DFT results

When Bi$_{2}$Ti (I4/mcm) is calculated with PBEsol, the DOS near E$_{F}$ (about ±0.2 eV) is 0.593 states/eV per atom, the Voigt–Reuss–Hill shear modulus is 39.31 GPa, the isotropic Young's modulus in the Voigt–Reuss–Hill (VRH) scheme is 101.7 GPa, the elastic stiffness coefficient c$_{11}$ is 155.2 GPa, the elastic stiffness coefficient c$_{12}$ is 30.56 GPa and the elastic stiffness coefficient c$_{13}$ is 58.50 GPa.
When the (0001) surface of ScPt2Zn2Ga2 (R-3m) (13.8 Å film) is calculated with LDA (VWN), the DOS near E$_{F}$ (about ±0.2 eV) is 0.497 states/eV per atom.